Simulation summary

TaNbP2 (space group P-6) | PBE | formation energy from the elements -0.5 eV atom⁻¹
HAlS$_{2}$ (space group Pnma) | PBEsol+D3(BJ) (remark: doubtful: it includes the strain energy of another functional's geometry) | formation energy from the elements -0.8 eV atom⁻¹
GeSi3C3Sn (space group P3m1) | PBE+D3(BJ) | formation energy from the elements 0.3 eV atom⁻¹
Zr$_{2}$SnBaO$_{6}$ (space group Amm2) | PBE | formation energy from the elements -2.9 eV atom⁻¹
MoW$_{3}$S$_{4}$Te$_{4}$ (space group Pm) | LDA | formation energy from the elements -0.4 eV atom⁻¹
Mg$_{3}$HgS$_{3}$Se (space group P3m1) | PBEsol | formation energy from the elements -1.0 eV atom⁻¹
Zr$_{2}$W$_{3}$N$_{5}$ (space group R-3m) | PBE | formation energy from the elements -0.6 eV atom⁻¹
NbScO$_{4}$ (space group P-4m2) | MACE-MPA-0+D3(BJ) (machine-learned potential) | formation energy from the elements -3.1 eV atom⁻¹
PtCoGeSi (space group Pmn21) | PBEsol | formation energy from the elements -0.5 eV atom⁻¹
TiGeC$_{2}$ (space group P3m1) | PBE (remark: doubtful: it includes the strain energy of another functional's geometry) | formation energy from the elements 0.2 eV atom⁻¹
PtSe (space group Fm-3m) | SCAN (remark: doubtful: it includes the strain energy of another functional's geometry) | formation energy from the elements -0.1 eV atom⁻¹
Ti$_{7}$ZrN$_{4}$ (space group Amm2) | r2SCAN | formation energy from the elements -1.4 eV atom⁻¹
SnReS2Se2 (space group P-6m2) | PBE+D3(BJ) | formation energy from the elements -0.1 eV atom⁻¹
AgCo (space group P-6m2) | PET-OMat-S (machine-learned potential) | formation energy from the elements 0.4 eV atom⁻¹
Ni$_{3}$Co$_{4}$Fe (space group P-4m2) | MACE-MPA-0 (machine-learned potential) | formation energy from the elements 0.0 eV atom⁻¹
InAgAsCl (space group I2$_{1}$2$_{1}$2$_{1}$) | PBE | formation energy from the elements -0.3 eV atom⁻¹
TiHfPb$_{2}$O$_{6}$ (space group I4mm) | PBE (remark: doubtful: it includes the strain energy of another functional's geometry) | formation energy from the elements -2.4 eV atom⁻¹
AlInO$_{3}$ (space group R-3c) | revPBE | formation energy from the elements -2.0 eV atom⁻¹
Ca3BaS (space group Pm-3m) | PBE | formation energy from the elements -0.6 eV atom⁻¹
GaNi$_{2}$SrSi (space group I4mm) | PET-OMat-S (machine-learned potential) | formation energy from the elements -0.5 eV atom⁻¹
Ta$_{2}$O$_{5}$ (space group I4/mmm) | LDA (remark: doubtful: it includes the strain energy of another functional's geometry) | formation energy from the elements -3.0 eV atom⁻¹; vs lab value: Ta2O5 (β): formation enthalpy -489 kcal/mol (powder, 298.15 K, combustion bomb calorimetry)
Pd$_{2}$Co$_{3}$ (space group I4/mmm), spins ferromagnetic | PBEsol | formation energy from the elements 0.1 eV atom⁻¹
ZnFe2S4 (space group Fd-3m) | PET-OMat-S (machine-learned potential) | formation energy from the elements -0.5 eV atom⁻¹
NaBiF4 (space group R-3m) | rev-vdW-DF2 (remark: doubtful: it includes the strain energy of another functional's geometry) | formation energy from the elements -2.6 eV atom⁻¹